Q: What does PBE+D3(BJ) give for a (11-20) film of Sr2NF (about 8 Å thick ({110} on the underlying cubic axes), with Br for the outermost F)?
A: The computed minimum direct energy gap is 0.786 eV.

Task: estimate the WC result for the B1 lead selenide (001) surface (12.4 Å slab) (remark: doubtful: it includes the strain energy of another functional's geometry).
Answer: surface formation energy 0.22 J m-2